Computed values

Q: What does ωB97M-V//ωB97X-D3(BJ) give for the gas-phase ligand exchange Ru(CH3)Cp(CO)2 + SiH3N(CH3)2 → Ru(N(CH3)2)Cp(CO)2 + SiH3CH3?
A: The ratio of the Eckart tunneling-corrected to the uncorrected rate constant for the highest TS at 100 °C is 1.1, the ratio of the Eckart tunneling-corrected to the uncorrected rate constant for the highest TS at 200 °C is 1, the ratio of the Eckart tunneling-corrected to the uncorrected rate constant for the highest TS at 300 °C is 1 and the ratio of the Eckart tunneling-corrected to the uncorrected rate constant for the highest TS at 400 °C is 1.

Task: estimate the optB88-vdW//rev-vdW-DF2 result for the reaction Rh(MeCp)(chd)(g) + 6 NH3(g) → Rh(s) + C6H6(g) + 6 HCN(g) + 21/2 H2(g) (chd: 1,3-cyclohexadiene) (remark: this method missed its lab check, putting depositions too far uphill).
Answer: electronic contribution to the reaction energy 11.76 eV, ΔG_rxn (200 °C, each gas at 1 bar) 2.61 eV, ΔG_rxn (300 °C, each gas at 1 bar) 1.20 eV and ΔG_rxn (400 °C, each gas at 1 bar) -0.23 eV

Q: What does PBEsol on rescaled r²SCAN geometries (VASP) give for O on Si's site at the single Shockley stacking fault (3,1) on (0001) in SiC (P63mc) (4H polytype, Zhdanov numbers counted towards the Si face, charge 0) (remark: not checked against measurements)?
A: The stacking-fault segregation energy (site closest to the fault plane, bulk h-site reference, negative if favorable) is 0.011 eV and the segregation energy at the most stable site near the fault (relative to the bulk hexagonal site, negative if bound) is -0.020 eV.

Task: estimate the RPBE on r²SCAN geometries result for one impact of a neutral 25 eV Kr atom on (2×1)-reconstructed silicon (100) surface with one fluorine atom bonded to each dimer atom (incidence normal to the surface, impact site 0.1 Å from the uppermost Si atom, passing 0.59 Å from F sitting 1.5 Å above the top and 0.10 Å from Si sitting at the top, target at 0 K) (remark: not checked against measurements; one trajectory, not a mean).
Answer: residual energy change ΔE (relaxed slab and departed species at rest minus unperturbed slab and free projectile) 6.21 eV